DFT results

Task: estimate the HISS result for a TiCo(100) slab (Pnma) (5.2 Å thin film).
Answer: density of states within about 0.2 eV of the Fermi level 0.250 states/eV per atom

Q: What does r²SCAN+rVV10 give for Y2CoZn (Fm-3m)?
A: The density of states within about 0.2 eV of the Fermi level is 0.674 states/eV per atom and the mean Fermi velocity is 4.555 10⁵ m/s.

Q: What does rev-vdW-DF2 give for VMo2 (I4/mmm)?
A: The density of states within about 0.2 eV of the Fermi level is 0.540 states/eV per atom and the mean Fermi velocity is 6.790 10⁵ m/s.

Q: What does DFT-r2SCAN give for a Nb2WMo6(001) slab (C2/m) (9.8 Å thin film)?
A: The density of states within about 0.2 eV of the Fermi level is 0.794 states/eV per atom.

Q: What does r²SCAN+SOC give for AuCu8 (I4/mmm)?
A: The density of states within about 0.2 eV of the Fermi level is 0.282 states/eV per atom.

Task: estimate the vdW-DF-cx result for a (100) film of LaZnAs2 (about 8 Å thick (on the ordered crystal's own axes), with Ag for the outermost Zn).
Answer: density of states within about 0.2 eV of the Fermi level 0.515 states/eV per atom

Task: estimate the optB86b-vdW result for the (001) surface of AuCu2 (I41/amd) (17.2 Å film) (remark: doubtful).
Answer: density of states within about 0.2 eV of the Fermi level 0.359 states/eV per atom

Q: What does DFT (LDA) give for a thin (110)-oriented layer of MgZrZn2 (approximately 12 Å thick, with Li on the outermost Mg sites)?
A: The density of states within about 0.2 eV of the Fermi level is 0.636 states/eV per atom.

Q: What does N12 give for a Hf2Au8Zn(010) slab (Immm) (9.8 Å thin film)?
A: The density of states within about 0.2 eV of the Fermi level is 0.437 states/eV per atom.

Q: What does optB88-vdW give for an YAuAgAl(110) slab (F-43m) (7.1 Å thin film)?
A: The density of states within about 0.2 eV of the Fermi level is 0.728 states/eV per atom.

Q: What does DFT-HSE06 give for a Rh5CuAl6(001) slab (Immm) (19.1 Å thin film)?
A: The density of states within about 0.2 eV of the Fermi level is 0.232 states/eV per atom.

Q: What does DFT-HSE06 give for RuPtNi2 (I-4m2)?
A: The density of states within about 0.2 eV of the Fermi level is 0.727 states/eV per atom and the mean Fermi velocity is 4.191 10⁵ m/s.

Task: estimate the DFT (LDA) result for AgInSn3 (C2/m).
Answer: density of states within about 0.2 eV of the Fermi level 0.456 states/eV per atom

Q: What does vdW-DF-cx give for MgZrCo (Cmcm)?
A: The density of states within about 0.2 eV of the Fermi level is 0.723 states/eV per atom.

Q: What does DFT-HSE06 give for a thin (100)-oriented layer of LaZn2GaAl (~10 Å thick ({100} of the parent tetragonal lattice), outermost Al replaced by Sn)?
A: The density of states within about 0.2 eV of the Fermi level is 0.379 states/eV per atom.

Task: estimate the HISS result for an Ag2CuSbSe4(100) slab (I-42m) (14.3 Å thin film).
Answer: density of states within about 0.2 eV of the Fermi level 0.334 states/eV per atom